First-principles data

tetragonal Na₂HgGeSe₄ (No. 121) / r2SCAN / hole mass (harmonic mean over directions): 0.909 m_e